## B12AsP (R3m), C substituting for B (site 1 of 4), 1 in 48
AM05 results
calculated widest DOS gap near the Fermi level EF: 2.225 eV
calculated gap between the highest occupied and lowest unoccupied levels: 0.000 eV

## chalcopyrite AgGaS₂ (I-42d, No. 122), neutral silver vacancy, 32-site supercell, all Δμ = 0 relative to the elemental phases
DFT (LDA) results
remark: doubtful: it includes the strain energy of another functional's geometry
energy of formation: 1.26 eV

## Si₂CGe (R3m, No. 160), boron at the silicon position (3-fold site), 1 out of 14
DFT (LDA) results
average DOS within approximately ±0.4 eV of the Fermi level: 0.205 states/eV per atom

## Pb₆SeTe₅ (P2/m, No. 10), antimony at the tellurium position (site 1 of 3), 1 out of 10
DFT-PBEsol results
length of lattice vector a: 7.750 Å
lattice constant b: 4.486 Å
unit-cell parameter c: 11.09 Å
average nearest-neighbor distance at the 6-coordinate dopant site: 3.142 Å
lattice volume change on a per-atom basis: -1.010 %

## rutile HfO₂
DFT-PBEsol results
static dielectric constant: 26.1
measured: HfO2 (phase not stated): static permittivity 25 (298 K)

## chalcopyrite MgSnAs₂(110) surface, 4.3 Å thick film
DFT (LDA) results
remark: doubtful: it includes the strain energy of another functional's geometry
surface formation energy: 0.61 J m-2

## CoAuSi₂ (Pmc2₁, No. 26)
DFT-PBE results
average DOS within approximately ±0.2 eV of the Fermi level: 0.329 states/eV per atom
arithmetic mean of the Voigt and Reuss shear moduli: 67.49 GPa
polycrystalline Young's modulus (Hill): 175.7 GPa

## α-MoGe₂(010) surface, 3.5 Å thick film
DFT-PBE results
surface formation energy: 1.60 J m-2

## Be₂TeSe (P-4m2, No. 115)
GFN1-xTB (tight binding) results
volume per atom: 19.3 Å³/atom

## rock-salt PbTe(110) surface, 4.6 Å thick film
HSE06@PBE results
CBM depth below vacuum: 3.43 eV
measured: PbTe (Fm-3m): electron affinity 4.7 eV

## ZnPt, (001) slab, ca. 7 Å thick
DFT-PBEsol results
length of lattice vector a: 4.851 Å
lattice constant b: 4.851 Å
mean NN distance: 2.538 Å
z_max − z_min of the atomic positions: 5.646 Å

## Sb₂Se₂Te (R3m, No. 160), isolated sheet, 2 ML
r2SCAN+rVV10 results
remark: doubtful
CBM depth below vacuum: 5.15 eV

## WS₂, isolated sheet
DFT (LDA) results
CBM depth below vacuum: 3.94 eV

## RbNaH₂O₂ (Pm, No. 6), nitrogen at the oxygen position (6-fold site), 1 out of 12
HSE06@PBE results
remark: doubtful
calculated widest DOS gap near the Fermi level EF: 2.922 eV

## Mg4ZnO5 (I4/m), neutral O vacancy (next to 4 Mg and 2 Zn), 40-atom cell, from the pure elements
SevenNet-l3i5 (machine-learned potential) results
energy of formation: 5.38 eV

## fcc Sn(110) surface, 8.4 Å thick film
DFT (LDA) results
average DOS within approximately ±0.2 eV of the Fermi level: 0.644 states/eV per atom

## rock-salt TiN (Fm-3m, No. 225), oxygen at the nitrogen position, 1 out of 16
DFT-PBE results
average DOS within approximately ±0.4 eV of the Fermi level: 0.418 states/eV per atom

## Sc₂AlN₃ (P2/m, No. 10)
rSCAN results
calculated widest DOS gap near the Fermi level EF: 0.765 eV
calculated gap between the highest occupied and lowest unoccupied levels: 0.765 eV

## RuNiGe₂(110) surface (P4/mmm, No. 123), 4.3 Å thick film
DFT-PBEsol results
calculated energy gap: 0.00 eV

## Mo, (111) film, about 10 Å thick, with Nb for the outermost Mo
DFT-r2SCAN results
work function: 3.56 eV

## H₄MnO₂BrCl (Cm, No. 8)
HSEsol results
remark: not the ground state
maximum local spin moment: 4.582 μ_B

## SrCdF4 (R-3m), Ag substituting for Sr, 1 in 4
WC results
remark: doubtful
energy of substitution: 9.30 eV

## theta-Al₂O₃(001) surface, 11.0 Å thick film
DFT (LDA) results
calculated lowest direct bandgap: 2.583 eV
measured: bulk Al2O3 (sapphire, R-3c): band gap 9.0 eV

## W₃MoS₅Se₃ (Pm, No. 6)
GW (G₀W₀@PBE) results
calculated energy gap: 1.33 eV